At the DFT-r2SCAN level, the V_Si–S complex in hexagonal VSi₂ (space group P6₂22, no. 180) (S next to 5 V and 7 Si) shows a vibrational energy ħω of S in the fixed host (lowest of three modes) of 33 meV, a vibrational energy ħω of S in the fixed host (middle of three modes) of 34 meV and a vibrational energy ħω of S in the fixed host (highest of three modes) of 38 meV.